- interstitial Cu in amorphous ZnSnO₃, in charge state +1, mean value across supercells: DD-PBE0 on r2SCAN geometries (remark: not checked against measurements; a learned potential made the glass) barrier to migrate 10 Å from its lowest site 1.52 eV
- amorphous InGaZnO₄ surface with OH at an areal density of 6.9 nm⁻², F atom (bonded to Si; F-Si 1.66 Å) of intact adsorbed SiF4, adsorbate coverage of 0.86 per nm²: PBEsol ΔSCF on r2SCAN+rVV10 geometries (remark: its lab check passed, but had no case like this; one small patch, and a learned potential made the glass; the surface is metastable, as it has a lower form; a bond of the surface opens) core-level F 1s binding energy (from the vacuum level of the adsorbate-free surface, calibrated to one measured line) 691.35 eV
- gaseous BH(CO)⁺, doublet, cation of: carbonylhydridoboron: ωB97X-D3(BJ) B-H distance 1.172 Å, B-C distance 1.476 Å, C-B-H angle 179 degrees
- wurtzite GaN [P63mc], Mg on Ga's site next to a vacancy of N, charge +1, spin 1/2, about Cs symmetry, nucleus: Ga with 4 N at 1.93 to 1.98 Å, 3.06 Å from the atom with the most spin, mean of 2 alike, the higher in isotropic coupling's size of 2 such: DD-PBE0 on HSE06 geometries (remark: this charge is never the stable one; rough, as it's sensitive to the k-mesh; the isotropic part lacks core polarization) isotropic ⁶⁹Ga hyperfine coupling a 26.4 MHz, axial ⁶⁹Ga hyperfine coupling b (A∥ = a + 2b) 1.72 MHz
- H at the coincidence interface of Mo(110) with N-terminated wurtzite AlN(000-1), one solute atom per 0.84 nm², matched at 6:5 surface cells, rotated by 19.5°, AlN strained by 1.4% and -0.6%: r²SCAN (remark: not checked against measurements; an idealized interface, with no sites tried inside the AlN) segregation energy from an interstitial site in bulk Mo (negative if bound) (most stable site) -0.57 eV
- Si₂H₅⁺ + H + 2e⁻ channel in electron ionization of gaseous Si₂H₆: B2GP-PLYP-D3(BJ)//ωB97X-D3(BJ) (remark: not checked against measurements) thermochemical threshold energy at 0 K 11.24 eV
- Si(OH)₃-NHSi(OH)₃ + H₃PO₄ reaction in water (Si–N bond breaking, silicon nitride cluster model), microsolvated by 3 extra waters, 1 mol/L etchant, associative route: PBE0-D3(BJ)/SMD//B3LYP-D4 (remark: this method missed its lab check; the change with temperature is unreliable; ωB97M-V's Si-N barriers are far below those from measured etch rates) log10 of the Eyring rate per bond in s⁻¹ (80 °C, 1 mol/L of etchant) 5.9, log10 of the Eyring rate per bond in s⁻¹ (160 °C, 1 mol/L of etchant) 5.0
- gaseous Al(NH3)⁻, triplet, in loosely held pieces, anion of: amminealuminium: ωB97X-D3(BJ) zero-point energy 0.970 eV, lowest harmonic wavenumber 99 cm-1, highest harmonic wavenumber 3591 cm-1